First-principles data

compound  space group  case  method  remark  [001] migration barrier ΔE$_{mig}$ without zero-point vibrational energy (ZPVE) [eV]  activation energy for migration parallel to [001] including r2SCAN zero-point energy [eV]
tetragonal copper dialuminide  I4/mcm  interstitial Br (Br$_{i}$) diffusion  r2SCAN+rVV10 on rescaled r2SCAN geometries  not checked against measurements; the small cell strains the interstitial, raising its energy; the small cell strains the saddle, raising its energy; the whole cell distorts at a saddle, so it may depend much on the cell's size; one hop wasn't confirmed by a DFT saddle, so a barrier may be higher  1.29  1.28
hexagonal vanadium nitride  P$\bar{6}$m2  interstitial H (H$_{i}$) diffusion  r2SCAN+rVV10 on rescaled r2SCAN geometries  not checked against measurements  0.95  0.84
hexagonal ruthenium  P6$_{3}$/mmc  interstitial C (C$_{i}$) diffusion  RPBE on rescaled r2SCAN geometries  the same calculation in r2SCAN missed its lab check on diffusivities  1.41  1.40
hexagonal vanadium disilicide  P6$_{2}$22  interstitial H (H$_{i}$) diffusion  PBEsol on rescaled r2SCAN geometries  not checked against measurements  0.38  0.34